Simulation summary

Formula	System	Functional	Remark	Result
amorphous mixed oxide of indium, gallium and zinc in the atomic proportions 3:2:1	O atom (bonded to 4 In; 3.01 Å from the defect) at an O vacancy (charge 0; the missing O was bonded to 2 In and 1 Zn; nearest metals In at 1.6 Å, In at 2.3 Å, Ga at 2.8 Å, Zn at 2.9 Å and Ga at 3.4 Å)	HSE06 on r2SCAN geometries	such values missed their lab check; a learned potential made the glass	¹⁷O NMR quadrupolar coupling parameter C_Q 4.13 MHz
reduced-density amorphous InGaZnO₄ (ρ = 4.75 g cm⁻³)	O atom (bonded to 2 In and 2 Zn; 3.16 Å from the defect) at interstitial H (charge -1; as H on metal; nearest metals In at 1.9 Å, Zn at 1.9 Å, In at 2.3 Å, Ga at 3.1 Å and In at 3.3 Å)	r2SCAN meta-GGA	such values missed their lab check; a learned potential made the glass; usually not the lowest form at this charge; includes a lasting rearrangement of the glass	¹⁷O NMR quadrupolar coupling parameter C_Q -3.12 MHz; η_Q 0.77
amorphous mixed oxide of indium, gallium and zinc in the atomic proportions 1:4:1	O atom (bonded to 2 Ga and 1 Zn; 2.82 Å from the defect) at interstitial H (charge +1; as a hydroxyl; nearest metals Ga at 2.3 Å, Zn at 2.5 Å, Ga at 2.5 Å, Ga at 2.5 Å and Zn at 2.8 Å)	r2SCAN meta-GGA	such values missed their lab check; a learned potential made the glass	¹⁷O NMR quadrupolar coupling parameter C_Q 4.47 MHz; η_Q 0.76
amorphous mixed oxide of indium, gallium and zinc in the atomic proportions 2:1:1	O atom (bonded to 3 In and 1 Ga; 2.45 Å from the defect) at interstitial H (charge +1; as a hydroxyl; nearest metals Zn at 2.5 Å, Ga at 2.5 Å, In at 2.6 Å, Ga at 2.7 Å and In at 2.8 Å)	r2SCAN meta-GGA	such values missed their lab check; a learned potential made the glass	¹⁷O NMR quadrupolar coupling parameter C_Q -2.59 MHz; η_Q 0.42
amorphous In-Ga-Zn oxide (In:Ga:Zn = 1:3:6)	O atom (bonded to 1 In, 1 Ga and 2 Zn; 2.89 Å from the defect) at an O vacancy (charge +2; the missing O was bonded to 1 Ga and 2 Zn; nearest metals Zn at 1.9 Å, Ga at 2.4 Å, Zn at 2.5 Å, Ga at 2.8 Å and Zn at 3.6 Å)	HSE06 on r2SCAN geometries	such values missed their lab check; a learned potential made the glass	¹⁷O NMR quadrupolar coupling parameter C_Q 4.76 MHz
amorphous mixed oxide of indium, gallium and zinc in the atomic proportions 1:3:2	O atom (bonded to 1 In, 2 Ga and 1 Zn at 1.90 to 2.24 Å), undefected host, quenched structure no. 2	r2SCAN with semicore states	such values missed their lab check; a learned potential made the glass; the sign means little, as η is near 1	¹⁷O NMR quadrupolar coupling parameter C_Q -2.29 MHz
amorphous form of In₂O₃	O atom (bonded to 3 In at 2.02 to 2.20 Å), undefected host, quenched structure no. 4	r2SCAN meta-GGA	such values missed their lab check; a learned potential made the glass	¹⁷O NMR quadrupolar coupling parameter C_Q 5.58 MHz; η_Q 0.32
amorphous mixed oxide of indium, gallium and zinc in the atomic proportions 1:1:2	O atom (bonded to 2 In, 1 Ga and 1 Zn at 1.88 to 2.44 Å), undefected host, quenched structure no. 5	LAK on r2SCAN geometries	such values missed their lab check; a learned potential made the glass	¹⁷O NMR quadrupolar coupling parameter C_Q -3.02 MHz